Simulation summary

β-quartz germanium(IV) oxide by LDA -> energy relative to the I-4m2 structure 52.02 meV/atom
LiScCl4, 2D form by PBE (remark: without LO-TO splitting) -> highest zone-center phonon frequency 392 cm⁻¹